## TaHfCN (space group P6₃mc, #186)
DFT (r2SCAN) results
net spin moment: 0.00 μB per atom

## Nb₂SnTlS₄ (space group P-3m1, #164)
r²SCAN+rVV10 results
remark: the magnetic order is undecided
net spin moment: 0.03 μB per atom

## AlNaGeSe₄ (space group I222, #23)
r²SCAN+rVV10 results
net spin moment: 0.00 μB per atom

## AlPS4 (space group I-4)
HSE06+D3 results
net spin moment: 0.00 μB per atom

## HgBaNa₂Te₂ (space group P-3m1, #164)
r²SCAN+rVV10 results
net spin moment: 0.00 μB per atom

## Al₃GeSe₂ (space group P3m1, #156)
DFT (r2SCAN) results
net spin moment: 0.00 μB per atom

## TiB3O6 (space group P63/m)
DFT (r2SCAN) results
net spin moment: 0.00 μB per atom

## Ir₇N₂ (space group P-3m1, #164)
r²SCAN+rVV10 results
net spin moment: 0.00 μB per atom